First-principles data

1. RbBrF [I4/mmm]: PET-MAD-S 1.6 (machine-learned potential) atomic volume 26.7 A^3/atom